Calculated properties

Formula, Space group, System, Functional, Remark, Result
2H-MoS2, P63/mmc, "Se on S's site, 2H polytype, at the measured lattice, charge 0, atom: S with 3 Mo at 2.40 Å, 3.4 Å from the defect", r2SCAN ΔSCF, "such values missed their lab check, which had only other elements", "E_B(S 2p) − E_B(S 2p, perfect crystal) 0.02 eV; initial-state component of the sulfur 2p XPS chemical shift, referenced to the defect-free host 0.02 eV; core-hole screening component of the sulfur 2p XPS chemical shift vs. the defect-free crystal 0.00 eV"
monoclinic HfO2, P21/c, "complex formed by O-site S and Hf-site Zr, charge +2, on the O site with 3 Hf at 2.04 to 2.14 Å, atom: S with 1 O at 1.71 Å, 1 Zr at 2.50 Å and 4 Hf at 2.51 to 3.34 Å, part of the defect", r2SCAN ΔSCF, "such values missed their lab check, which had only other elements", "S 2p binding energy minus that of sulfur substituting for oxygen in charge state 0 3.13 eV; initial-state term of ΔE_B(S 2p) (reference: S on the O site, defect charge 0) 3.09 eV; final-state screening term in ΔE_B(S 2p) relative to S_O(q = 0) 0.04 eV"
diamond cubic Si, -, "complex formed by substitutional Pt and substitutional S, charge -2, atom: S with 2 Si at 2.10 to 2.11 Å, part of the defect", PBEsol ΔSCF on r2SCAN geometries, "such values missed their lab check, which had only other elements; one k-point can split like atoms by about 0.3 eV; less sure, as charge may have moved towards the hole", S 2p binding energy minus that of sulfur substituting for silicon in charge state 0 -1.66 eV
monolayer WS2 capped with amorphous HfO2, -, S atom (bonded to 3 W at 2.37 to 2.38 Å; 3.2 Å from the defect's centre; 1.4 Å into the monolayer WS2 from the other interface) at an S vacancy (charge -1; spin moment 1 μB; 1.5 Å into the monolayer WS2 from the interface) in a stack, HSE06 ΔSCF on HSE06+D3(BJ) geometries, atoms' shifts narrowly missed their lab check; one small model of the interface; the mean of any spin-split line, S 2p BE shift vs. the same atom without the defect -0.55 eV
zinc-blende ZnS, -, "complex formed by S-site Cl and a Zn vacancy, charge -1, atom: S with 3 Zn at 2.26 to 2.27 Å, 2.2 Å from the defect", PBEsol ΔSCF on r2SCAN geometries, "such values missed their lab check, which had only other elements", "E_B(S 2p) − E_B(S 2p, perfect crystal) -1.16 eV"
wurtzite AlN, -, "complex formed by N-site S and N-site S, charge 0, atom: S with 4 Al at 2.14 to 2.25 Å, part of the defect", PBEsol ΔSCF on r2SCAN geometries, "such values missed their lab check, which had only other elements", S 2p binding energy minus that of sulfur substituting for nitrogen in charge state +1 -1.26 eV
monolayer MoS2 capped with amorphous SiO2, -, S atom (bonded to 3 Mo at 2.36 to 2.37 Å; 0.7 Å from the defect's centre; 1.7 Å into the monolayer MoS2 from the interface) at an S vacancy (charge -1; spin moment 1 μB; 1.5 Å into the monolayer MoS2 from the interface) in a stack, HSE06 ΔSCF on HSE06+D3(BJ) geometries, atoms' shifts narrowly missed their lab check; one small model of the interface; the mean of any spin-split line; includes a wider rearrangement of the stack; atoms move off their sites, S 2p binding-energy shift relative to the defect-free monolayer MoS2 mean line -0.41 eV
CuAu-I ordered GaInAs2, P-4m2, "complex formed by As-site S and a Ga vacancy, In and Ga in alternate (001) planes (the real alloy is mostly random), charge -2, atom: S with 1 Ga at 2.35 Å and 2 In at 2.56 Å, part of the defect", HSE06 ΔSCF on r2SCAN geometries, "such values missed their lab check, which had only other elements; one k-point can split like atoms by about 0.3 eV", S 2p binding energy minus that of sulfur substituting for arsenic in charge state +1 -1.19 eV